Calculated properties

CsSnI2Br (space group P4/mmm) (+1.6% biaxial strain in the (001) plane) was studied in DFT (LDA) (remark: doubtful), where its E_strained − E_unstrained equals 3.470 meV per atom.
ordered In0.25Ga0.75N (space group Pm) (+2% uniaxial strain along [010]) was studied in PET-OMAD-S (machine-learned potential), where its E_strained − E_unstrained equals 3.407 meV per atom and its axial stress under uniaxial loading (tensile positive) equals 4.348 GPa.
Within MACE-MPA-0 (machine-learned potential), ordered Zr0.5Ti0.5Si (space group Pmn21) (-0.8% biaxial strain in the (001) plane) is found to have an E_strained − E_unstrained of 2.158 meV per atom and a ⟨σ∥⟩ (tension positive) of -2.713 GPa.
Within PET-OMat-S (machine-learned potential), Nb2W3C2N3 (space group Pm) (+3% biaxial strain in the (010) plane) is found to have an E_strained − E_unstrained of 44.10 meV per atom and a ⟨σ∥⟩ (tension positive) of 20.61 GPa.
Within GFN1-xTB (tight binding), Ge2Si (space group Pmn21) (-3% uniaxial strain along [001]) is found to have an E_strained − E_unstrained of 4.796 meV per atom and an axial stress under uniaxial loading (tensile positive) of -2.076 GPa.
Within PET-OMat-S (machine-learned potential), a nanosheet of HfSeTe (+2.4% biaxial strain in its plane) is found to have an E_strained − E_unstrained of 9.324 meV per atom and an avg. in-plane σ2D (tension > 0) of 1.395 N/m.
Within DFT-PBEsol, pyrite-type MgTe2 (-1.5% biaxial strain in the (111) plane) is found to have an E_strained − E_unstrained of 3.432 meV per atom and a ⟨σ∥⟩ (tension positive) of -1.300 GPa.
ordered W0.75Mo0.25O3 (space group I4mm) (-1.2% biaxial strain in the (001) plane) was studied in DFT-PBEsol, where its E_strained − E_unstrained equals 5.864 meV per atom and its ⟨σ∥⟩ (tension positive) equals -5.322 GPa.
Within DFT-PBE, InGaAlN3 (space group P3m1) (-1.5% biaxial strain in the (0001) plane) is found to have an E_strained − E_unstrained of 6.692 meV per atom and a ⟨σ∥⟩ (tension positive) of -5.273 GPa.
Within DFT-PBEsol, Y2Sc2AlInN6 (space group P2/m) (-3% biaxial strain in the (001) plane) is found to have an E_strained − E_unstrained of 31.83 meV per atom and a ⟨σ∥⟩ (tension positive) of -14.51 GPa.
AuAgTe4 (space group P2/c) (-1.5% biaxial strain in the (100) plane) was studied in DFT-PBEsol (remark: doubtful), where its E_strained − E_unstrained equals 2.964 meV per atom.
Within DFT (r2SCAN), Sr2ZnBi2 (space group Ibam) (-1.2% uniaxial strain along [001]) is found to have an E_strained − E_unstrained of 0.945 meV per atom and an axial stress under uniaxial loading (tensile positive) of -0.708 GPa.
CoCuAl (space group F-43m) (+1.5% biaxial strain in the (111) plane) was studied in EAM (force field), where its E_strained − E_unstrained equals 0.271 meV per atom and its ⟨σ∥⟩ (tension positive) equals 0.037 GPa.
Within PET-OMat-S (machine-learned potential), Fe2RhCo (space group Cmcm) (+3% biaxial strain in the (001) plane, other dimensions held) is found to have an E_strained − E_unstrained of 28.58 meV per atom and a ⟨σ∥⟩ (tension positive) of 11.80 GPa.
A nanosheet of Zn2NBr (-1% biaxial strain in its plane) was studied in PET-OMat-S (machine-learned potential), where its E_strained − E_unstrained equals 2.070 meV per atom and its avg. in-plane σ2D (tension > 0) equals -1.258 N/m.
MgZnTe2 (space group P-4m2) (+3% biaxial strain in the (001) plane) was studied in DFT-PBE, where its E_strained − E_unstrained equals 7.650 meV per atom and its ⟨σ∥⟩ (tension positive) equals 1.284 GPa.
Within AM05, rutile (TiO2) (-0.5% biaxial strain in the (001) plane) is found to have an E_strained − E_unstrained of 0.704 meV per atom and a ⟨σ∥⟩ (tension positive) of -1.816 GPa.
beta-Ge3N4 (space group P63/m) (+2.25% uniaxial strain along [1-100]) was studied in DFT-PBEsol, where its E_strained − E_unstrained equals 4.087 meV per atom and its axial stress under uniaxial loading (tensile positive) equals 4.843 GPa.
Within PET-OMat-S (machine-learned potential), Sn4Si4C5Ge3 (space group Pm) (-2.25% biaxial strain in the (100) plane) is found to have an E_strained − E_unstrained of 10.12 meV per atom and a ⟨σ∥⟩ (tension positive) of -4.303 GPa.
ScGaIn2O6 (space group R3) (+5.4% shear strain between [11-20] and [0001]) was studied in DFT-PBEsol, where its E_strained − E_unstrained equals 7.205 meV per atom and its τ equals 3.629 GPa.
Within PET-OMat-S+D3(BJ) (machine-learned potential), Ga4AlPAs4 (space group Cm) (+2.25% biaxial strain in the (001) plane, other dimensions held) is found to have an E_strained − E_unstrained of 11.31 meV per atom and a ⟨σ∥⟩ (tension positive) of 3.422 GPa.
NaLiNb2O6 (space group R3) (-2% uniaxial strain along [0001]) was studied in DFT-PBEsol, where its E_strained − E_unstrained equals 2.721 meV per atom and its axial stress under uniaxial loading (tensile positive) equals -3.573 GPa.
Cd3Se2Te (space group P3m1) (+3% biaxial strain in the (0001) plane) was studied in DFT (LDA), where its E_strained − E_unstrained equals 13.32 meV per atom and its ⟨σ∥⟩ (tension positive) equals 2.373 GPa.
Within DFT-PBE, Li2SbNbO6 (space group R-3) (+1.5% uniaxial strain along [0001]) is found to have an E_strained − E_unstrained of 1.340 meV per atom and an axial stress under uniaxial loading (tensile positive) of 2.641 GPa.
Within PET-OMat-S (machine-learned potential), zinc-blende SiGe (space group F-43m) (+3.38% shear strain between [110] and [001]) is found to have an E_strained − E_unstrained of 5.175 meV per atom and a τ of 2.226 GPa.
Within DFT-PBE, a sheet of Ta4SeTe (+1.5% uniaxial strain in its plane, at right angles to a shortest lattice vector) is found to have an E_strained − E_unstrained of 1.716 meV per atom and a 2D uniaxial stress σ (positive in tension) of 2.037 N/m.
Within PET-OMAD-S (machine-learned potential), a nanosheet of ordered WSe1.5S0.5 (+1.2% biaxial strain in its plane) is found to have an E_strained − E_unstrained of 4.333 meV per atom and an avg. in-plane σ2D (tension > 0) of 1.848 N/m.
TaV2 Laves phase (space group Fd-3m) (+2% uniaxial strain along [001]) was studied in MACE-MPA-0 (machine-learned potential), where its E_strained − E_unstrained equals 5.070 meV per atom and its axial stress under uniaxial loading (tensile positive) equals 5.298 GPa.
Within PET-OMat-S (machine-learned potential), ordered Ta0.25Nb0.75Co2 (space group R3m) (+2% biaxial strain in the (0001) plane, other dimensions held) is found to have an E_strained − E_unstrained of 14.31 meV per atom and a ⟨σ∥⟩ (tension positive) of 8.809 GPa.
GaAlO3 (space group R-3) (+2.4% biaxial strain in the (10-10) plane, other dimensions held) was studied in MACE-MPA-0 (machine-learned potential), where its E_strained − E_unstrained equals 15.89 meV per atom and its ⟨σ∥⟩ (tension positive) equals 10.72 GPa.
Within PET-OMat-S (machine-learned potential), LiMnPO4 (space group Pnma) (+1.5% uniaxial strain along [001]) (remark: not the ground state) is found to have an E_strained − E_unstrained of 1.057 meV per atom and an axial stress under uniaxial loading (tensile positive) of 2.007 GPa.
PbCd4S4Se (space group I-4m2) (-1.5% biaxial strain in the (100) plane) was studied in SevenNet-l3i5+D3(BJ) (machine-learned potential), where its E_strained − E_unstrained equals 2.215 meV per atom and its ⟨σ∥⟩ (tension positive) equals -0.836 GPa.